Al₂Ti₅Mg (Cmmm) by PBEsol → B_0 105 GPa
AuBiW2O8 (P-1) by HSE06 → B_0 99 GPa
W4VN5 (P-6m2) by MACE-MPA-0 (machine-learned potential) → G_H 194.5 GPa, E_Hill 508.7 GPa, C11 746.0 GPa, C12 379.6 GPa, C13 229.2 GPa, C33 804.5 GPa
ordered PtSe₀.₇₅S₀.₂₅ (I4̄2m) by r²SCAN → G_H 27.04 GPa, E_Hill 75.63 GPa, maximum zone-centre phonon frequency ω_max of the modelled cell 378.3 cm⁻¹, Poisson's ratio (Hill) 0.398
BiSrAsO₆ (P312), under biaxial strain of -2.4% in the (0001) plane by DSH → calculated E_g^dir 5.483 eV
CsClF6 (R-3), -0.8% biaxial strain in the (0001) plane by PBEsol (remark: doubtful: two programs disagree under PBEsol) → lowest ω_opt(Γ) (< 0 if imaginary) 45.05 cm⁻¹
SnGaK (P6₃/mmc) by PBEsol → B_0 22 GPa
Li3H2F (P-3m1) by vdW-DF-cx → mean atomic volume 8.5 Å³/atom